Computed values

cubic zirconium(IV) oxide by HSE06 hybrid DFT => theoretical E_g 5.00 eV [measured: band gap 5.8 eV (cubic fluorite, indirect)]
Ga2AlN2P (space group No. 44), (001) biaxial strain, ε = +2.4% by r2SCAN meta-GGA => theoretical E_g 0.75 eV
Ge5Si (space group No. 156) by r²SCAN0 (remark: doubtful: the run may have ended in a false, metastable or unconverged electronic or spin state) => theoretical E_g 1.75 eV
WPt5 (space group P4/mmm) by HISS => theoretical E_g 0.00 eV